Mg at the Σ9 (221)[1-10] symmetric tilt grain boundary in bcc Mo (most stable site, one solute atom per 0.89 nm²) was studied in DFT (r2SCAN), where its smallest Mg-Mo spacing around the Mg solute equals 2.81 Å, its QTAIM charge of the Mg solute equals 1.57 e and its Mg solute Voronoi volume equals 19.7 Å3.